Calculated properties

initially bare monoclinic WO3(001), after adsorbing 0.9 HF per nm², 1.08 nm² cell
functional: r²SCAN+rVV10
number of broken back bonds per cell: 0